First-principles data

Q: What does r2SCAN give for SrPtAgGa2 (No. 129)?
A: The formation energy from the elements is -0.66 eV atom⁻¹.

Task: estimate the r2SCAN result for CaAg3In2 (No. 194).
Answer: formation energy from the elements -0.25 eV atom⁻¹

Q: What does r2SCAN give for Ca6In2NF (No. 225)?
A: The formation energy from the elements is -1.22 eV atom⁻¹.

Task: estimate the r2SCAN result for TiFeCo4 (No. 216).
Answer: formation energy from the elements -0.13 eV atom⁻¹

Q: What does r2SCAN give for Sc6RuBi2 (No. 189)?
A: The formation energy from the elements is -0.61 eV atom⁻¹.

Task: estimate the r2SCAN+U result for Bi4FeAl7O18 (No. 3).
Answer: formation energy from the elements -2.60 eV atom⁻¹

Task: estimate the r2SCAN result for LaTa(PO4)2(SO4) (No. 9).
Answer: formation energy from the elements -2.57 eV atom⁻¹

Task: estimate the r2SCAN+rVV10 result for K3Sm3ThSe8 (No. 166).
Answer: formation energy from the elements -2.02 eV atom⁻¹

Task: estimate the r2SCAN+rVV10 result for C2H6ClNO4S2 (No. 14).
Answer: formation energy from the elements -0.48 eV atom⁻¹

Q: What does r2SCAN give for PrCo4B4 (P42/n)?
A: The formation energy from the elements is -0.37 eV atom⁻¹.

Q: What does r2SCAN give for TiPd12Cu3 (No. 123)?
A: The formation energy from the elements is -0.22 eV atom⁻¹.

Task: estimate the r2SCAN+U result for Sr2VWO6 (No. 225).
Answer: formation energy from the elements -2.86 eV atom⁻¹

Task: estimate the r2SCAN result for LaCu6Au6 (No. 71).
Answer: formation energy from the elements -0.26 eV atom⁻¹

Q: What does r2SCAN give for Mg9In4 (I4/m)?
A: The formation energy from the elements is -0.10 eV atom⁻¹.

Task: estimate the r2SCAN result for VMn2Pd5 (No. 55).
Answer: formation energy from the elements -0.40 eV atom⁻¹

Q: What does r2SCAN+rVV10 give for K3NpTi2Se6 (No. 12)?
A: The formation energy from the elements is -1.53 eV atom⁻¹.

Q: What does r2SCAN+U+rVV10 give for AlCrO2Cl2 (No. 25)?
A: The formation energy from the elements is -2.29 eV atom⁻¹.

Q: What does r2SCAN give for BaSr3Si2 (No. 26)?
A: The formation energy from the elements is -0.47 eV atom⁻¹.

Q: What does r2SCAN+rVV10 give for RuSnSb6 (No. 12)?
A: The formation energy from the elements is -0.02 eV atom⁻¹.

Q: What does r2SCAN+rVV10 give for C18H17NO4 (P-1)?
A: The formation energy from the elements is -0.22 eV atom⁻¹.

Task: estimate the r2SCAN result for Ca2Rh5GeSi2 (P4/mbm).
Answer: formation energy from the elements -0.81 eV atom⁻¹

Task: estimate the r2SCAN result for CuHgGeF6 (No. 5).
Answer: formation energy from the elements -2.05 eV atom⁻¹

Q: What does r2SCAN+rVV10 give for MgSb3 (No. 25)?
A: The formation energy from the elements is -0.10 eV atom⁻¹.

Q: What does r2SCAN+rVV10 give for K3TaPo2Se2 (No. 42)?
A: The formation energy from the elements is -0.99 eV atom⁻¹.